TASK predicts that TiO2 [Pmmn] has a calculated Eg^dir − Eg (TASK) of 0.00 eV.
r2SCAN predicts that a (11-21) slab of MoGeSi [P3_212] has a work function of 4.43 eV.
HSE06 predicts that ZrPtCd2 [F-43m] has a V/N of 18.8 Å^3/atom.
r2SCAN predicts that Mn5Fe2 [C2/c] has a magnetic moment of 0.00 Bohr magnetons per atom.
r2SCAN predicts that Mo2OsAl4B2 [Cmmm] has a bulk modulus B0 of 218 GPa.
HSE06 gives La2BeB2O7 [P-42_1m] a calculated band gap of 6.55 eV.
r2SCAN predicts that a (110) slab of sinoite (Si2ON2) has a surface formation energy of 2.03 J m-2.
r2SCAN predicts that SnGe2Si [I-42d] has a density ρ of 4.92 g/cm3, a decomposition energy ΔEd (compound minus competing phases) of 38 meV atom⁻¹ and a cohesive energy (E_coh) of 3.88 eV/atom.
r2SCAN predicts that In7Te [Fm-3m] has an E_f of -0.02 eV/atom.
r2SCAN gives a (10-11) slab of HfO [P-62m] a surface formation energy of 1.65 J m-2.
r2SCAN gives a (010) slab of CaGeN2 [Pca2_1] an ionization potential of 2.85 eV.
r2SCAN+rVV10 gives LiIn2GeSb [R3m] a shear elastic modulus of 28 GPa and a tensile modulus of 71 GPa.